Simulation summary

ScIr2B2 (P31, No. 144) | r²SCAN | transport spin polarisation P_t (negative for minority spin) 0.0 % | ħω_p (minimum over directions) 1.73 eV | plasma frequency maximized over polarization directions 2.10 eV | ρλ figure of merit 27.6 10⁻¹⁶ Ω m² | ρλ along the best axis 22.5 10⁻¹⁶ Ω m² | resistivity × electron MFP, worst axis 31.2 10⁻¹⁶ Ω m²
KCu4S3 (P4/mmm, No. 123) | r2SCAN+rVV10 | transport spin polarisation P_t (negative for minority spin) 0.0 % | rms Fermi velocity 2.82 10⁵ m/s | ħω_p (minimum over directions) 1.23 eV | ρλ figure of merit 29.1 10⁻¹⁶ Ω m² | ρλ along the best axis 21.5 10⁻¹⁶ Ω m² | resistivity × electron MFP, worst axis 97.8 10⁻¹⁶ Ω m²
MnCoCuGe2 (Pmma, No. 51) | r²SCAN | transport spin polarisation P_t (negative for minority spin) 0.0 % | ħω_p (minimum over directions) 2.16 eV | plasma frequency maximized over polarization directions 4.95 eV | ρλ figure of merit 17.2 10⁻¹⁶ Ω m² | ρλ along the best axis 9.4 10⁻¹⁶ Ω m² | resistivity × electron MFP, worst axis 33.3 10⁻¹⁶ Ω m²
K3Ag2Au2Se2 (P-3m1, No. 164) | r²SCAN | transport spin polarisation P_t (negative for minority spin) 0.0 % | ħω_p (minimum over directions) 0.37 eV | plasma frequency maximized over polarization directions 3.09 eV | ρλ figure of merit 81.9 10⁻¹⁶ Ω m² | ρλ along the best axis 55.4 10⁻¹⁶ Ω m² | Fermi velocity 10.52 10⁵ m/s
Hf2SeS (P-6m2, No. 187) | r²SCAN | transport spin polarisation P_t (negative for minority spin) 0.0 %
Cs3Zr4Se8 (R-3m, No. 166) | r2SCAN+rVV10 | transport spin polarisation P_t (negative for minority spin) 0.0 % | rms Fermi velocity 4.94 10⁵ m/s | ħω_p (minimum over directions) 0.80 eV | ρλ figure of merit 28.4 10⁻¹⁶ Ω m² | ρλ along the best axis 19.4 10⁻¹⁶ Ω m² | resistivity × electron MFP, worst axis 372.8 10⁻¹⁶ Ω m²
NdNiSb (P63/mmc, No. 194) | r2SCAN+rVV10 | transport spin polarisation P_t (negative for minority spin) 0.0 % | rms Fermi velocity 3.96 10⁵ m/s | ħω_p (minimum over directions) 1.94 eV | ρλ figure of merit 27.8 10⁻¹⁶ Ω m² | ρλ along the best axis 23.4 10⁻¹⁶ Ω m² | resistivity × electron MFP, worst axis 44.5 10⁻¹⁶ Ω m²
PdP3 (Im-3) | r²SCAN | transport spin polarisation P_t (negative for minority spin) 0.0 % | ħω_p (minimum over directions) 2.47 eV | plasma frequency maximized over polarization directions 2.47 eV | ρλ figure of merit 25.3 10⁻¹⁶ Ω m² | ρλ along the best axis 25.3 10⁻¹⁶ Ω m² | resistivity × electron MFP, worst axis 25.3 10⁻¹⁶ Ω m²
AcCu2Si2 (I4/mmm) | r2SCAN+rVV10 | transport spin polarisation P_t (negative for minority spin) 0.0 %
ScCrC2 (Pmmn, No. 59) | r²SCAN | transport spin polarisation P_t (negative for minority spin) 8 % | ħω_p (minimum over directions) 1.85 eV | plasma frequency maximized over polarization directions 3.00 eV | ρλ figure of merit 33.6 10⁻¹⁶ Ω m² | ρλ along the best axis 20.5 10⁻¹⁶ Ω m² | resistivity × electron MFP, worst axis 50.4 10⁻¹⁶ Ω m²
CaIn5N2 (P-3m1, No. 164) | r2SCAN+rVV10 | transport spin polarisation P_t (negative for minority spin) 0.0 % | rms Fermi velocity 7.52 10⁵ m/s | ħω_p (minimum over directions) 1.12 eV | ρλ figure of merit 27.0 10⁻¹⁶ Ω m² | ρλ along the best axis 18.9 10⁻¹⁶ Ω m² | resistivity × electron MFP, worst axis 186.0 10⁻¹⁶ Ω m²
Zr4P3Te2 (R3m) | r2SCAN+rVV10 | transport spin polarisation P_t (negative for minority spin) 0.0 % | rms Fermi velocity 4.51 10⁵ m/s | ħω_p (minimum over directions) 1.49 eV | ρλ figure of merit 28.4 10⁻¹⁶ Ω m² | ρλ along the best axis 21.5 10⁻¹⁶ Ω m² | resistivity × electron MFP, worst axis 79.3 10⁻¹⁶ Ω m²
TlYO (P4/nmm) | r2SCAN+rVV10 | transport spin polarisation P_t (negative for minority spin) 0.0 % | rms Fermi velocity 7.51 10⁵ m/s | ħω_p (minimum over directions) 1.13 eV | ρλ figure of merit 17.1 10⁻¹⁶ Ω m² | ρλ along the best axis 11.8 10⁻¹⁶ Ω m² | resistivity × electron MFP, worst axis 165.7 10⁻¹⁶ Ω m²
A15 Nb3Te | r²SCAN | transport spin polarisation P_t (negative for minority spin) 0.0 %
LiCu2Ga (Fm-3m) | r²SCAN | transport spin polarisation P_t (negative for minority spin) 0.0 % | ħω_p (minimum over directions) 8.89 eV | plasma frequency maximized over polarization directions 8.89 eV | ρλ figure of merit 7.5 10⁻¹⁶ Ω m² | ρλ along the best axis 7.5 10⁻¹⁶ Ω m² | resistivity × electron MFP, worst axis 7.5 10⁻¹⁶ Ω m²
NiZrTe5 (Cmcm) | r2SCAN+rVV10 | transport spin polarisation P_t (negative for minority spin) 0.0 % | rms Fermi velocity 5.48 10⁵ m/s | ħω_p (minimum over directions) 2.35 eV | ρλ figure of merit 24.7 10⁻¹⁶ Ω m² | ρλ along the best axis 15.1 10⁻¹⁶ Ω m² | resistivity × electron MFP, worst axis 48.6 10⁻¹⁶ Ω m²